crystal & system & method & remark & result \\
\hline
In$_2$O$_3$ in the amorphous phase & In atom (bonded to 6 O; 3.88 Å from the defect) at an O vacancy holding one H (charge +1; as H on metal; the missing O was bonded to 4 In; nearest metals In at 2.0 Å, In at 2.1 Å, In at 2.2 Å, In at 2.9 Å and In at 3.5 Å) & r2SCAN meta-GGA & such values missed their lab check, which had only other elements; a learned potential made the glass & quadrupole coupling C_Q of ¹¹⁵In -187 MHz; field-gradient asymmetry η 0.66 \\
In-Ga-Zn oxide (amorphous, 1:3:2 metal atomic ratio) & In atom (bonded to 6 O; to 5 O without the defect; 2.98 Å from the defect) at interstitial H (charge +1; as a hydroxyl; nearest metals Ga at 2.4 Å, Zn at 2.6 Å, In at 3.0 Å, Ga at 3.1 Å and Zn at 3.3 Å) & HSE06 on r2SCAN geometries & such values missed their lab check, which had only other elements; a learned potential made the glass & quadrupole coupling C_Q of ¹¹⁵In -333 MHz \\
In-Ga-Zn oxide (amorphous, 2:3:1 metal atomic ratio) & In atom (bonded to 4 O and 1 H; to 5 O without the defect; 2.20 Å from the defect) at an O vacancy holding one H (charge -1; as H on metal; the missing O was bonded to 3 In and 1 Ga; nearest metals Ga at 2.0 Å, In at 2.3 Å, In at 2.3 Å, In at 2.4 Å and Ga at 2.8 Å) & r2SCAN meta-GGA & such values missed their lab check, which had only other elements; a learned potential made the glass; it may ionize in a larger cell; metals trap two of the electrons, and in HSE06 such forms are almost never as stable as charge +1; includes a lasting rearrangement of the glass & quadrupole coupling C_Q of ¹¹⁵In -94 MHz; field-gradient asymmetry η 0.76 \\
amorphous In-Ga-O with In:Ga = 1:5 & In atom (bonded to 5 O and 1 H; to 6 O without the defect; 1.96 Å from the defect) at interstitial H (charge -1; as H on metal; nearest metals In at 1.8 Å, In at 2.0 Å, Ga at 2.8 Å, Ga at 2.8 Å and In at 3.2 Å) & r2SCAN meta-GGA & such values missed their lab check, which had only other elements; a learned potential made the glass; usually not the lowest form at this charge; includes a lasting rearrangement of the glass & quadrupole coupling C_Q of ¹¹⁵In 263 MHz; field-gradient asymmetry η 0.28 \\
amorphous In-Ga-O with In:Ga = 2:1 & In atom (bonded to 6 O at 2.10 to 2.49 Å), pristine structure from quench run 7 & r2SCAN with semicore states & such values missed their lab check, which had only other elements; a learned potential made the glass & quadrupole coupling C_Q of ¹¹⁵In 210 MHz \\
In-Ga-Zn oxide (amorphous, 1:4:1 metal atomic ratio) & In atom (bonded to 5 O; to 6 O without the defect; 2.48 Å from the defect) at an O vacancy (charge 0; the missing O was bonded to 1 In and 3 Ga; nearest metals Ga at 1.5 Å, Ga at 2.0 Å, Ga at 2.4 Å, In at 2.5 Å and Ga at 3.2 Å) & LAK on r2SCAN geometries & such values missed their lab check, which had only other elements; a learned potential made the glass & quadrupole coupling C_Q of ¹¹⁵In 202 MHz \\
amorphous In-Zn-O with In:Zn = 5:1 & In atom (bonded to 5 O; 2.65 Å from the defect) at interstitial H (charge -1; as a hydroxyl; nearest metals Zn at 2.2 Å, In at 2.4 Å, In at 2.5 Å, In at 2.7 Å and In at 3.1 Å) & r2SCAN meta-GGA & such values missed their lab check, which had only other elements; a learned potential made the glass; the structure isn't a minimum in HSE06; it may ionize in a larger cell; metals trap two of the electrons, and in HSE06 such forms are almost never as stable as charge +1; includes a lasting rearrangement of the glass & quadrupole coupling C_Q of ¹¹⁵In 213 MHz; field-gradient asymmetry η 0.16 \\
amorphous In-Ga-O with In:Ga = 3:1 & In atom (neighbours O at 2.04, 2.05, 2.14 and 2.31 Å; nearest metal Ga at 3.09 Å; 2.71 Å from the defect) at an O vacancy (charge +2; the missing O was bonded to 2 In and 1 Ga; nearest metals Ga at 2.1 Å, In at 2.5 Å, In at 2.7 Å, In at 3.1 Å and In at 3.2 Å) & HSE06 on r2SCAN geometries & such values missed their lab check, which had only other elements; a learned potential made the glass & quadrupole coupling C_Q of ¹¹⁵In 485 MHz; field-gradient asymmetry η 0.62 \\
amorphous In-Zn oxide (In:Zn = 2:1) & In atom (bonded to 6 O at 2.07 to 2.35 Å), defect-free, quenched sample 6 & LAK on r2SCAN geometries & such values missed their lab check, which had only other elements; a learned potential made the glass & quadrupole coupling C_Q of ¹¹⁵In -191 MHz \\
In-Ga-Zn oxide (amorphous, 3:1:1 metal atomic ratio) & In atom (bonded to 5 O; 2.79 Å from the defect) at an O vacancy with one H 2.7 Å away (charge -1; as H on metal; the missing O was bonded to 4 In; the metals nearest to the vacant site are In at 1.9 Å, In at 2.3 Å, In at 2.6 Å, In at 2.7 Å and In at 2.8 Å) & HSE06 on r2SCAN geometries & such values missed their lab check, which had only other elements; a learned potential made the glass; it may ionize in a larger cell; metals trap two of the electrons, and in HSE06 such forms are almost never as stable as charge +1 & quadrupole coupling C_Q of ¹¹⁵In -233 MHz \\
In-Ga-Zn oxide (amorphous, 3:2:1 metal atomic ratio) & In atom (bonded to 5 O; to 6 O without the defect; 3.87 Å from the defect) at an O vacancy holding one H (charge -1; as H on metal; the missing O was bonded to 1 In, 1 Ga and 2 Zn; nearest metals Ga at 1.8 Å, Zn at 2.1 Å, In at 2.4 Å, Zn at 2.7 Å and Ga at 3.2 Å) & r2SCAN meta-GGA & such values missed their lab check, which had only other elements; a learned potential made the glass; it may ionize in a larger cell; metals trap two of the electrons, and in HSE06 such forms are almost never as stable as charge +1 & quadrupole coupling C_Q of ¹¹⁵In 203 MHz; field-gradient asymmetry η 0.76 \\
In-Ga-Zn oxide (amorphous, 5:1:6 metal atomic ratio) & In atom (bonded to 6 O; to 5 O without the defect; 2.73 Å from the defect) at interstitial H (charge +1; as a hydroxyl; nearest metals Zn at 2.4 Å, Ga at 2.5 Å, In at 2.7 Å, In at 2.7 Å and In at 3.0 Å) & r2SCAN meta-GGA & such values missed their lab check, which had only other elements; a learned potential made the glass; includes a lasting rearrangement of the glass & quadrupole coupling C_Q of ¹¹⁵In -103 MHz; field-gradient asymmetry η 0.65 \\
amorphous In-Ga-O with In:Ga = 1:2 & In atom (bonded to 6 O; 3.88 Å from the defect) at an O vacancy (charge 0; the missing O was bonded to 1 In and 2 Ga; nearest metals Ga at 1.6 Å, In at 1.7 Å, Ga at 1.9 Å, Ga at 3.0 Å and Ga at 3.4 Å) & HSE06 on r2SCAN geometries & such values missed their lab check, which had only other elements; a learned potential made the glass & quadrupole coupling C_Q of ¹¹⁵In -267 MHz \\
low-density a-InGaZnO$_4$ (ρ = 5.53 g/cm³) & In atom (with a share of the trapped electrons; neighbours O at 2.12, 2.14, 2.15 and 2.22 Å; nearest metal In at 2.81 Å; 2.49 Å from the defect) at an O vacancy holding one H (charge -1; as H on metal; the missing O was bonded to 3 In and 1 Zn; nearest metals Zn at 2.1 Å, In at 2.3 Å, In at 2.5 Å, In at 2.5 Å and In at 2.8 Å) & r2SCAN meta-GGA & such values missed their lab check, which had only other elements; a learned potential made the glass; it may ionize in a larger cell; metals trap two of the electrons, and in HSE06 such forms are almost never as stable as charge +1 & quadrupole coupling C_Q of ¹¹⁵In 284 MHz; field-gradient asymmetry η 0.56 \\
amorphous In-Ga-Zn oxide (In:Ga:Zn = 5:1:3) & In atom (bonded to 5 O at 2.05 to 2.57 Å), defect-free, quenched sample 5 & r2SCAN with semicore states & such values missed their lab check, which had only other elements; a learned potential made the glass; the sign means little, as η is near 1 & quadrupole coupling C_Q of ¹¹⁵In 364 MHz \\
In-Ga-Zn oxide (amorphous, 10:1:1 metal atomic ratio) & In atom (bonded to 5 O; to 6 O without the defect; 3.95 Å from the defect) at interstitial H (charge +1; as a hydroxyl; nearest metals Ga at 2.4 Å, In at 2.6 Å, In at 2.8 Å, In at 2.9 Å and Zn at 3.2 Å) & r2SCAN meta-GGA & such values missed their lab check, which had only other elements; a learned potential made the glass; includes a lasting rearrangement of the glass & quadrupole coupling C_Q of ¹¹⁵In 156 MHz; field-gradient asymmetry η 0.82 \\